First-principles data

bond scission of adsorbed MoOI3 that gives MoI3* and O* on molybdenum (110) by RPBE//rev-vdW-DF2 (remark: this method puts whole depositions too far uphill; a bond is so stretched that an adsorbate may be little more than its pieces) => surface reaction energy ΔE, each adsorbate in its own cell -0.52 eV
reaction Ru(chd)* → Ru* + chd* on Ru(0001), chd: 1,3-cyclohexadiene by RPBE//rev-vdW-DF2 (remark: this method puts whole depositions too far uphill) => surface reaction energy ΔE, each adsorbate in its own cell 0.55 eV
the reaction Ti(NH2)(Cp)* → TiCp(NH)* + H* on N/Ti-terminated TiN(100) by RPBE//rev-vdW-DF2 (remark: this method puts whole depositions too far uphill) => surface reaction energy ΔE, each adsorbate in its own cell 0.46 eV
hydrogenated amorphous silicon carbon nitride (SiCN:H) with 21 at.% H (model composition Si46N32C26H28), reaction Si-N + NH3 → Si-NH2 + H-N of one molecule with one Si-N bond, lowest obtained in a survey of bonds of the same type by PBE0-D3(BJ) on r2SCAN+rVV10 geometries (remark: the same calculation in r2SCAN+rVV10 missed its lab check on reaction energies; the glass is a bond-switching model; this glass's gap and easiest reactions may be those of defects) => ΔEr with respect to the isolated gas molecule and the empty glass host (exothermic if < 0) -1.21 eV
reaction SiN* → N* + Si* on Si-terminated TaSi2(10-12) by optB88-vdW//rev-vdW-DF2 (remark: not checked against measurements; the surface itself rearranges) => surface reaction energy ΔE, each adsorbate in its own cell 0.23 eV
bare bixbyite In2O3(111), reaction HfCl4 → HfCl3* + Cl* (dissociative adsorption), 1.78 nm² cell by HSE06-D3(BJ)//r2SCAN+rVV10 (remark: not checked against measurements) => reaction energy for the lowest-energy site found, from separated reactants to product -3.78 eV
bare Co(0001), reaction CoCp2 → Co(C5H5)* + C5H5* (CoCp2 = bis(cyclopentadienyl)cobalt) at a full inhibitor layer of bis(dimethylamino)dimethylsilane (bound by SiMe2(NMe2)2 → SiC6H17N2* + ½ H2; 0.7 per nm²), 1.47 nm² cell by rev-vdW-DF2//r2SCAN+rVV10 (remark: not checked against measurements; the inhibitors move aside, over an unknown barrier) => ΔEr for forming the adsorbed products from the non-interacting reactants -2.57 eV
bare β-Ga2O3(010), ligand transfer O* + MoF6 → O-MoF5* + F*, which hands F to a top Ga atom (originally bonded to 3 O), 1.37 nm² cell by r2SCAN+rVV10 (remark: not checked against measurements; the surface is metastable, as it has a lower form) => reaction energy relative to the separated reactants -2.71 eV
*AlClF2 → *AlF2 + *Cl on RuAl(100) (Al-terminated) by RPBE//rev-vdW-DF2 (remark: this method puts whole depositions too far uphill) => surface reaction energy ΔE, each adsorbate in its own cell 0.56 eV
splitting of CF3C(O)2CHC(O)CF(O)O* into co-products CF3C(O)2CHCO* and OCFO* on the (111) face of copper by r2SCAN+rVV10//rev-vdW-DF2 (remark: not checked against measurements) => surface reaction energy ΔE, each adsorbate in its own cell -0.74 eV
the reaction SiH3F* → SiH2F* + H* on Si-terminated MnP-type RhSi(011) (axes b < a < c) by rev-vdW-DF2 (remark: not checked against measurements) => surface reaction energy ΔE, each adsorbate in its own cell -0.84 eV
amorphous SiO2 with 4.1 OH per nm², reaction Ru(acac)2(CO)2 → Ru(acac)2(CO)* + CO (Ru(acac)2(CO)2 = bis(acetylacetonato)dicarbonylruthenium) at a full inhibitor layer of (dimethylamino)trimethylsilane (bound by SiMe3(NMe2) + H* → SiC3H9* + C2H7N; 2.8 per nm²), less one molecule per cell,, 1.45 nm² cell by rev-vdW-DF2//r2SCAN+rVV10 (remark: not checked against measurements; one patch of a glass that a learned potential made; the slab has a lower form) => ΔEr for forming the adsorbed products from the non-interacting reactants 1.09 eV, reaction energy between isolated reactants and isolated products 1.22 eV
clean (110) facet of W, reaction HfI4 → HfI3* + I* at a full inhibitor layer of trimethoxy(propyl)silane (bound by Si(nPr)(OMe)3 → SiC5H13O2* + CH2O* + ½ H2; 2.0 per nm²), simulation cell cross-section 1.48 nm² by r2SCAN+rVV10 (remark: not checked against measurements; the inhibitors move aside, over an unknown barrier) => ΔEr for forming the adsorbed products from the non-interacting reactants -1.26 eV
the reaction CCHCHCCHCHCH2CO* + O* → CCHCHCCHCHCHCO* + OH* on Rh(211) by RPBE//rev-vdW-DF2 (remark: not checked against measurements) => surface reaction energy ΔE, each adsorbate in its own cell -0.17 eV
NH2/NH-terminated amorphous Si3N4 (4.3 NH2/nm², 4.3 NH/nm²), reaction N-H* + Mo(NtBu)2(NMe2)2 → N-Mo(NtBu)2(NMe2)* + HNMe2 (Mo(NtBu)2(NMe2)2 = bis(tert-butylimido)bis(dimethylamido)molybdenum) at a full inhibitor layer of acetic acid (bound by AcOH + NH2* → C2H3O2* + NH3; 4.3 per nm²), simulation cell cross-section 1.16 nm² by r2SCAN+rVV10 (remark: not checked against measurements; its edge-sharing tetrahedra may be unusually reactive; one patch of a glass that a learned potential made; the slab has a lower form) => ΔEr for forming the adsorbed products from the non-interacting reactants 0.91 eV, reaction energy between isolated reactants and isolated products 0.27 eV
amorphous Ta2O5 with 4.7 OH per nm², reaction O-H* + HfCp(NMe2)3 → O-Hf(C5H5)(NMe2)2* + HNMe2 (HfCp(NMe2)3 = (cyclopentadienyl)tris(dimethylamido)hafnium), 1.27 nm² cell by ωB97M-V//r2SCAN+rVV10 (remark: not checked against measurements; one patch of a glass that a learned potential made; the slab has a lower form) => ΔEr for forming the adsorbed products from the non-interacting reactants -2.90 eV, reaction energy between isolated reactants and isolated products -1.84 eV, annealed-surface reaction energy, separated reactants to separated products -1.98 eV, by-product desorption energy 1.06 eV